First-principles data

Within HSE06, the (100) surface of LaRuFeP$_{2}$ (#119) (9.8 Å thick layer) is found to have a density of states within about 0.2 eV of the Fermi level of 0.381 states/eV per atom.

Within HISS, Y$_{2}$H$_{2}$ClI$_{3}$ (#156) is found to have a calculated widest gap near the Fermi level of 4.332 eV and a calculated gap between filled and empty levels of 4.332 eV.

The (100) surface of CaLa$_{4}$Te$_{5}$ (#139) (9.0 Å thick layer) was studied in r2SCAN, where its work function equals 2.7 eV.

Within optPBE-vdW, the (10-10) surface of ZrAgAl (#189) (17.6 Å thick layer) (remark: doubtful: it includes the strain energy of another functional's geometry) is found to have a surface energy of 1.8 J/m2.

Fe substituting for Ni in HfCoNiIn (#216) (site fraction 1/8) was studied in r2SCAN, where its substitution energy equals 1.1 eV.

The (100) surface of paramontroseite vanadium dioxide (#62) (9.3 Å thick layer) was studied in SevenNet-0 (machine-learned potential), where its surface energy equals 0.5 J/m2.

The (110) surface of YAg$_{8}$ (#139) (12.4 Å thick layer) was studied in r2SCAN, where its mean distance to the nearest neighbour equals 2.901 Å, its distance between the film's outermost nuclei equals 10.61 Å and its shortest distance between two atoms equals 2.872 Å.

The (10-10) surface of TaNiGa (#189) (21.7 Å thick layer) was studied in r2SCAN+rVV10, where its surface energy equals 3.0 J/m2.

Within MACE-MPA-0 (machine-learned potential), Ni$_{4}$Cu$_{3}$ (#139) is found to have a bulk modulus of 166 GPa.

Within HISS, the (100) surface of Ga$_{4}$AlSb$_{5}$ (#119) (8.7 Å thick layer) is found to have an ionization energy of 5.2 eV.

Within r2SCAN, YScSb$_{2}$ (#164) is found to have a calculated band gap of 0.0 eV.

Within OFR2, the (100) surface of BaMgO$_{2}$ (#129) (11.8 Å thick layer) is found to have a surface energy of 1.0 J/m2.

Within HSEsol, the (11-20) surface of TiVC2 (P63/mmc) (4.5 Å film) is found to have a work function of 3.9 eV.

Within HSE06, Br substituting for Se in MgCd5SeTe5 (Pm) (1 in 4) is found to have a calculated widest gap near the Fermi level of 1.438 eV and a calculated gap between filled and empty levels of 0.000 eV.

Ag$_{2}$Al$_{2}$STe$_{3}$ (#1) was studied in HSE06, where its calculated band gap equals 2.1 eV.

Within SCAN, NaPbIrH$_{6}$ (#216) (remark: doubtful: it includes the strain energy of another functional's geometry) is found to have a formation energy of -0.2 eV/atom.

Within HSE06, Se substituting for B (9-fold site) in Ta$_{3}$B$_{4}$ (#71) (site fraction 1/20) is found to have a density of states within about 0.4 eV of the Fermi level of 0.262 states/eV per atom.

ScCuIn (#189) was studied in MACE-MPA-0 (machine-learned potential), where its elastic constant C44 equals 65.11 GPa, its Poisson's ratio (Hill average) equals 0.320, its longitudinal speed of sound in a polycrystal equals 4.528 km/s, its transverse speed of sound in a polycrystal equals 2.328 km/s and its elastic Debye temperature equals 291.3 K.

Te substituting for Bi (site 2 of 2) in SrPdBi$_{2}$O$_{6}$ (#146) (site fraction 1/8) was studied in HSE06, where its net spin moment of the cell equals 1 μB and its largest spin moment on one atom equals 0.599 μB.

Within PBEsol, In2Cu2BiSb (P-4m2) (remark: doubtful) is found to have a density of states within about 0.4 eV of the Fermi level of 0.492 states/eV per atom.

The (010) surface of GaAl$_{4}$As$_{2}$Sb$_{3}$ (#8) (4.2 Å thick layer) was studied in HISS+SOC, where its calculated band gap equals 2.3 eV.

Within r2SCAN, the (11-20) surface of SrHOBr (P63mc) (4.1 Å film) is found to have an ionization energy of 6.5 eV.

Within r2SCAN+rVV10, monoclinic Sr$_{2}$ScSbO$_{6}$ is found to have a volume of 13 Å³/atom.

MgZnCd$_{3}$STe$_{4}$ (#9) was studied in PET-MAD-S 1.6 (machine-learned potential), where its formation energy equals -0.7 eV/atom.